Calculated properties

* La2CdSiO6 in P4/mmm: GGA-PBEsol formation energy -2.5 eV/atom